monoclinic CoVO4 (space group #12)
functional: r2SCAN+U
calculated band gap: 2.21 eV